First-principles data

Crystal  Space group  Theory  Result
Na$_2$Mg$_2$F$_7$  No. 227  HSE06  calculated gap of one spin 9.51 eV
NaCaBiCl$_6$  No. 163  r²SCAN+rVV10  hole mass (in the ab plane) 8.5 m_e; hole mass (along c) 25 m_e